First-principles data

Compound & Space group & System & Theory & Result \\
\hline
MgNaSb & F-43m, No. 216 & temperature: 300, grain: 50 & Boltzmann equation in PET-MAD, on a structure that the potential relaxed and DFT didn't & κ_C/(κ_P + κ_C) at room temperature (phonon BTE, ML potential) 2 %; 4ph share of the total scattering rate of heat-carrying phonons at room temperature (phonon BTE with an ML potential) 7 %; Λ_50 at room temperature (phonon BTE, MLIP) 47.4 nm; mean phonon thermal conductivity κ_ph at room temperature and 50 nm grain size from the Boltzmann transport equation with a machine-learned interatomic potential 2.72 W/m-K \\
GeRuTe & Pmn2_1, No. 31 & temperature: 300 & Boltzmann equation in PET-MAD, on a structure that the potential relaxed and DFT didn't & κ_C/(κ_P + κ_C) at room temperature (phonon BTE, ML potential) 0.0 %; 4ph share of the total scattering rate of heat-carrying phonons at room temperature (phonon BTE with an ML potential) 6 %; Λ_50 at room temperature (phonon BTE, MLIP) 53.8 nm \\
Ba2Mg2WSb2O12 & P312 & temperature: 300 & Boltzmann equation in PET-MAD, on a structure that the potential relaxed and DFT didn't & κ_C/(κ_P + κ_C) at room temperature (phonon BTE, ML potential) 11 %; 4ph share of the total scattering rate of heat-carrying phonons at room temperature (phonon BTE with an ML potential) 5 %; Λ_50 at room temperature (phonon BTE, MLIP) 9.1 nm \\
AsIrTe & Pmn2_1, No. 31 & temperature: 300 & Boltzmann equation in PET-MAD, on a structure that the potential relaxed and DFT didn't & κ_C/(κ_P + κ_C) at room temperature (phonon BTE, ML potential) 0.0 %; 4ph share of the total scattering rate of heat-carrying phonons at room temperature (phonon BTE with an ML potential) 3 %; Λ_50 at room temperature (phonon BTE, MLIP) 114.7 nm \\
GeS3Sr & P2_1/c, No. 14 & temperature: 300 & Boltzmann equation in PET-MAD, on a structure that the potential relaxed and DFT didn't & κ_C/(κ_P + κ_C) at room temperature (phonon BTE, ML potential) 36 %; 4ph share of the total scattering rate of heat-carrying phonons at room temperature (phonon BTE with an ML potential) 12 %; Λ_50 at room temperature (phonon BTE, MLIP) 6.0 nm \\
Fe4Ru2Si3Ti3 & I4/mmm, No. 139 & temperature: 300 & Boltzmann equation in PET-OMat, on a structure that the potential relaxed and DFT didn't & κ_C/(κ_P + κ_C) at room temperature (phonon BTE, ML potential) 2 %; 4ph share of the total scattering rate of heat-carrying phonons at room temperature (phonon BTE with an ML potential) 6 %; Λ_50 at room temperature (phonon BTE, MLIP) 29.4 nm \\
Na2InReO6 & P21/c & temperature: 300 & Boltzmann equation in PET-MAD, on a structure that the potential relaxed and DFT didn't & κ_C/(κ_P + κ_C) at room temperature (phonon BTE, ML potential) 16 %; 4ph share of the total scattering rate of heat-carrying phonons at room temperature (phonon BTE with an ML potential) 10 %; Λ_50 at room temperature (phonon BTE, MLIP) 10.3 nm \\
GeNaY & F-43m, No. 216 & temperature: 300, grain: 50 & Boltzmann equation in PET-MAD, on a structure that the potential relaxed and DFT didn't & κ_C/(κ_P + κ_C) at room temperature (phonon BTE, ML potential) 1 %; 4ph share of the total scattering rate of heat-carrying phonons at room temperature (phonon BTE with an ML potential) 4 %; Λ_50 at room temperature (phonon BTE, MLIP) 54.3 nm; mean phonon thermal conductivity κ_ph at room temperature and 50 nm grain size from the Boltzmann transport equation with a machine-learned interatomic potential 4.75 W/m-K \\
sanmartinite (zinc tungstate) & - & temperature: 300 & Boltzmann equation in PET-MAD, on a structure that the potential relaxed and DFT didn't & κ_C/(κ_P + κ_C) at room temperature (phonon BTE, ML potential) 11 %; 4ph share of the total scattering rate of heat-carrying phonons at room temperature (phonon BTE with an ML potential) 8 %; Λ_50 at room temperature (phonon BTE, MLIP) 8.2 nm \\
Al2CaO6Th & Pmn2_1, No. 31 & temperature: 300 & Boltzmann equation in PET-MAD, on a structure that the potential relaxed and DFT didn't & κ_C/(κ_P + κ_C) at room temperature (phonon BTE, ML potential) 18 %; 4ph share of the total scattering rate of heat-carrying phonons at room temperature (phonon BTE with an ML potential) 3 %; Λ_50 at room temperature (phonon BTE, MLIP) 6.4 nm \\
CuKO2Pd & Pnma, No. 62 & temperature: 300 & Boltzmann equation in PET-MAD, on a structure that the potential relaxed and DFT didn't & κ_C/(κ_P + κ_C) at room temperature (phonon BTE, ML potential) 12 %; 4ph share of the total scattering rate of heat-carrying phonons at room temperature (phonon BTE with an ML potential) 22 %; Λ_50 at room temperature (phonon BTE, MLIP) 4.3 nm \\
LiCdInF6 & P-31c & temperature: 300 & Boltzmann equation in PET-MAD, on a structure that the potential relaxed and DFT didn't & κ_C/(κ_P + κ_C) at room temperature (phonon BTE, ML potential) 19 %; Λ_50 at room temperature (phonon BTE, MLIP) 12.0 nm \\
Hg2O8Pt3 & R-3m, No. 166 & temperature: 300 & Boltzmann equation in PET-MAD, on a structure that the potential relaxed and DFT didn't & κ_C/(κ_P + κ_C) at room temperature (phonon BTE, ML potential) 4 %; 4ph share of the total scattering rate of heat-carrying phonons at room temperature (phonon BTE with an ML potential) 6 %; Λ_50 at room temperature (phonon BTE, MLIP) 24.7 nm \\
As2RaSr & P-62m, No. 189 & temperature: 300 & Boltzmann equation in PET-MAD, on a structure that the potential relaxed and DFT didn't & κ_C/(κ_P + κ_C) at room temperature (phonon BTE, ML potential) 7 %; 4ph share of the total scattering rate of heat-carrying phonons at room temperature (phonon BTE with an ML potential) 6 %; Λ_50 at room temperature (phonon BTE, MLIP) 21.3 nm \\
F3GaLi & P-31m, No. 162 & temperature: 300 & Boltzmann equation in PET-MAD, on a structure that the potential relaxed and DFT didn't & κ_C/(κ_P + κ_C) at room temperature (phonon BTE, ML potential) 8 %; 4ph share of the total scattering rate of heat-carrying phonons at room temperature (phonon BTE with an ML potential) 8 %; Λ_50 at room temperature (phonon BTE, MLIP) 20.4 nm \\
Al2GeO6Sr & P6_3/m, No. 176 & temperature: 300 & Boltzmann equation in PET-MAD, on a structure that the potential relaxed and DFT didn't & κ_C/(κ_P + κ_C) at room temperature (phonon BTE, ML potential) 3 %; 4ph share of the total scattering rate of heat-carrying phonons at room temperature (phonon BTE with an ML potential) 3 %; Λ_50 at room temperature (phonon BTE, MLIP) 29.1 nm \\